Computed values

DFT (r2SCAN) predicts that Ge substituting for N (site 3 of 5) in Y2Sc3In3N8 in C2/m (1 in 16) has a lattice parameter a of 10.56 Å, a unit-cell edge length b of 4.705 Å, a unit-cell edge length c of 9.614 Å, an avg. dopant–NN distance (6 neighbors) of 2.575 Å and a ΔV_atom/V_atom of 5.052 %.

DFT (r2SCAN) gives Lu2ScHfN4 in Cmmm a lattice parameter a of 6.548 Å, a unit-cell edge length b of 9.239 Å, a unit-cell edge length c of 3.271 Å, a crystal density of 10.56 g cm⁻³, a mean NN distance of 2.290 Å and a mean bond length at the Sc site for 6-fold coordination of 2.352 Å.